## amorphous Ga-Zn oxide (Ga:Zn = 1:2), O atom (bonded to 2 Ga and 1 Zn; 2.57 Å from the defect) at interstitial H (charge -1; as H on metal; nearest metals Zn at 1.7 Å, Zn at 1.7 Å, Zn at 2.6 Å, Ga at 2.7 Å and Zn at 2.7 Å)
DFT (r2SCAN) results
remark: not checked against measurements; a learned potential made the glass; usually not the lowest form at this charge; without the cell's charged background, about 0.2 eV higher per unit of positive charge; with the core hole its sign may differ
initial-state O 1s binding energy relative to the average for oxygen in the defect-free film: 0.03 eV
initial-state chemical shift of the O 1s XPS binding energy from the same atom's defect-free value: -0.11 eV

## ordered Ga$_{0.25}$Al$_{0.75}$P in No. 215, substitutional Hf on the Al site, alloy with an ordered atomic arrangement
hybrid DFT (HSE06) results
remark: this method missed its lab check on levels
ZPL (h⁺ capture at q = 0): 1.84 eV
d$_{FC}$ (hole capture, initial charge state 0): 0.11 eV
emission maximum assuming radiative hole capture by a center of charge 0: 1.73 eV
free-to-bound emission linewidth at 300 K (hole capture in charge state 0): 0.18 eV

## α-cristobalite SiO$_{2}$(101) slab bearing 4.9 single silanols (≡Si-OH) per square nanometer of surface, band of the bend of OH bonded to Si (mixed with the Si-O stretch of OH bonded to Si; motion of the slab's own bonds; the lower in wavenumber of 2 such; 2 modes per cell) at the reacting site before the step O-HfCl3* + Me2NNH2 → O-HfCl2(NHNMe2)* + HCl (earlier: HfCl4 binds at O-H and loses Cl as HCl), simulation cell of 1.6 nm²
r2SCAN+rVV10 results
remark: less sure, as it couples to atoms that were held
proportion of the band due to the named motion: 62 %

## gallium vacancy near the heterointerface of pseudomorphic Al$_{0.25}$Ga$_{0.75}$N grown on GaN(0001), in GaN, 3.6 Å from interface 1 (GaN (0001), Ga face, against Al$_{0.25}$Ga$_{0.75}$N), 4 N neighbours
hybrid DFT (HSE06) results
remark: one site in one model; this method missed its lab check
vertical trap level above E$_{V}$ of GaN, charge state -1 → -2: 2.41 eV
reorganization energy in the final charge state, q = -1 → -2: 0.60 eV
vertical trap level above E$_{V}$ of GaN, charge state -2 → -1: 1.28 eV
reorganization energy in the final charge state, q = -2 → -1: 0.54 eV
mass-weighted distortion ΔQ (-1/-2): 1.8 amu^½ Å

## clean Ir(111), ordered monolayer of the phosphonic acid C6H7O3P (R-PO(OH)2 → RPO3* + H2, R = phenyl), Γ = 3.93 molecules nm⁻², 2/cell
optB88-vdW on rev-vdW-DF2 geometries results
remark: this kind of calculation missed its lab check; such changes were mostly too negative; noisy by about 0.05 eV
ΔΦ: -1.83 eV

## N on O's site near the interface of amorphous Al2O3 on amorphous InGaZn4O7, 2.2 Å into the amorphous InGaZn4O7 from interface 1, at a site bonded to 4 Zn
hybrid DFT (HSE06) results
remark: one site in one model; a metastable level; the glass itself may hold the carrier; this method missed its lab check
thermodynamic transition level ε(+1/0) relative to the valence band maximum of amorphous InGaZn$_{4}$O$_{7}$: 0.69 eV
E$_{c}$ − E(+1/0), amorphous InGaZn$_{4}$O$_{7}$: 1.79 eV
thermodynamic transition level ε(+1/0) relative to the valence band maximum of amorphous Al$_{2}$O$_{3}$: 0.48 eV
E$_{c}$ − E(+1/0), amorphous Al$_{2}$O$_{3}$: 4.96 eV

## (2×1)-reconstructed Si(100) surface with each dimer atom capped by a single H, etch step (*Si)2(*SiH)Si• + SF4(g) → (*Si)2(*SiH)SiF + SF3(g) (the dangling bond taking F from SF4), in-plane cell area of 1.18 nm²
r2SCAN+rVV10 results
remark: not checked against measurements; a structure isn't fully relaxed
energy of reaction for infinitely separated reactants and products: -1.74 eV
E$_{des}$ of the gaseous product: 0.24 eV

## NiSi (nickel monosilicide) in No. 62, pair of Al atoms, each substituting for Si,, MnP-type, supercell with 96 lattice sites, 2.98 Å apart after relaxation, sites 3.16 Å apart in the perfect lattice, 2 host neighbours in common
DFT (r2SCAN) results
V$_{rel}$(pair) − ΣV_rel(isolated defects): 0.2 Å³
greatest distance moved by a host atom: 0.17 Å
Al QTAIM charge (lower of 2 unique values): 1.89 e
q$_{Bader}$(Al), higher of 2 distinct values: 1.91 e
minimum Al–Ni separation (smallest of its 2 different values): 2.35 Å
longer of the 2 distinct Al–Ni nearest-neighbour distances: 2.37 Å

## a-Ga-Zn-O (cation ratio Ga:Zn = 2:1), O atom (neighbours Ga at 1.84 Å (which has 4 O), Ga at 1.86 Å (5 O), Ga at 1.96 Å (5 O)), melt-quench model no. 8, without defects, 1 eV smearing, energy calibration from the experimental ZnO peak position
LAK with a full core hole on r2SCAN geometries results
remark: such values missed their lab check; a learned potential made the glass
O K-edge onset energy (σ = 0.25 Mb): 533.10 eV
O K-edge absorption centroid position in the 528–548 eV window: 539.04 eV
oxygen K-edge absorption peak energy (1st of 3 peaks): 534.9 eV
energy of the 2nd of 3 maxima in the oxygen K-edge X-ray absorption spectrum: 538.9 eV
O K-edge absorption peak energy (3rd of 3 peaks): 544.0 eV

## zinc-blende gallium arsenide in No. 216, complex formed by substitutional Mg on the Ga site and substitutional O on the As site, lowest-energy structure taken separately for each charge
DD-r2SCAN results
relaxation volume in charge state -2 with the Fermi level at the valence band maximum: -14.0 Å³
relaxation volume at charge -2, Fermi level at the bottom of the conduction band: -50.3 Å³
(dE_f/dε_∥)_min over orientations, (001) biaxial strain, tension positive, q = -2, E$_{F}$ = E$_{VBM}$: 31 meV/%
max. slope of formation energy vs. (001) biaxial tensile strain across orientational variants of the defect, q = -2, E$_{F}$ = VBM: 163 meV/%
strain derivative of the defect formation energy for uniaxial stress along [110] (tensile strain positive), charge state -2, E$_{F}$ at the VBM, minimum over defect orientations: -33 meV/%
formation energy change per unit tensile strain under [110] uniaxial stress, highest value over orientations, q = -2, E$_{F}$ at the valence band maximum: 98 meV/%

## Si-C scission of SiF$_{3}$-CH$_{2}$OH by OH⁻ in water, modelling a low-k film before or after plasma exposure, 3 added explicit waters, c(etchant) = 1 mol/L, along the associative path
ωB97M-V/C-PCM//B3LYP-D4 results
remark: this method missed its lab check; the change with temperature is unreliable
lg(k/s⁻¹) per bond from Eyring theory at 80 °C and c(etchant) = 1 mol/L: -7.5

## alpha-gallium nitride, complex formed by substitutional In on the Ga site and a N-site vacancy, lowest-energy structure taken separately for each charge
hybrid DFT (HSE06) results
remark: a charge isn't stable at this strain; not checked against measurements
ΔE^f (q = +2, E$_{F}$ = E$_{v}$, hydrostatic, ΔV/V$_{0}$ = -1.5%): 192 meV
strain-induced shift in formation energy under -2% in-plane biaxial strain on (001), q = +2, E$_{F}$ = E$_{VBM}$: 461 meV
formation energy at -1% strain under [100] uniaxial stress relative to the unstrained crystal, charge state +2, energetically most favourable orientation, Fermi level at the valence band maximum: 142 meV

## monoclinic hafnium oxide, complex formed by substitutional La on the Hf site and substitutional W on the Hf site, charge +2, spin 1/2, about C1 symmetry, nucleus: Hf with 7 O at 2.00 to 2.57 Å, 2.19 Å from the atom with the most spin
r2SCAN on HSE06 geometries results
N↑ − N↓ in the atom's Voronoi cell: -0.013 electrons

## MoOCl$_{4}$* dissociation to MoCl$_{4}$* + O* on CO/Mo(110) with 5.3 CO species/nm², A = 1.12 nm²
RPBE//rev-vdW-DF2 results
remark: a pose with a barely broken bond is lower; an adsorbed state may be short-lived; it may split as it lands; the saddle has no imaginary mode on a rigid slab; the layer rearranges into a higher form than its reference, and a lower one may exist; further bonds break past the saddle; the top lies below the separated reactants or products
intrinsic activation energy of the surface step, from the adsorbed reactant: -0.01 eV

## the reaction RuF5* → RuF4* + F* on Ru(0001) precovered with 9.8 O per nm², 1.02 nm² cell
r2SCAN+rVV10//rev-vdW-DF2 results
remark: the same calculation in rev-vdW-DF2 missed its lab check on clean surfaces' barriers
intrinsic activation energy of the surface step, from the adsorbed reactant: 0.92 eV
transition-state energy relative to the gas-phase reactant: -1.69 eV

## single-layer α-In$_{2}$Se$_{3}$-structured Ga$_{2}$SSe$_{2}$ with atomic planes S/Ga/Se/Ga/Se from the bottom up, polar form: 4-fold metal down, uniform switching, fixed cell, starting 4-fold down and 6-fold up, s = path length over all atoms
r2SCAN+rVV10 results
remark: not checked against measurements
E − E$_{start}$ at s = 2.27 Å: 72.9 meV per 5-atom cell
E − E$_{start}$ at s = 2.58 Å: 85.3 meV per 5-atom cell
E − E$_{start}$ at s = 2.89 Å: 88.3 meV per 5-atom cell
E − E$_{start}$ at s = 3.31 Å: 79.0 meV per 5-atom cell
E − E$_{start}$ at s = 3.64 Å: 58.7 meV per 5-atom cell
E − E$_{start}$ at s = 3.96 Å: 39.3 meV per 5-atom cell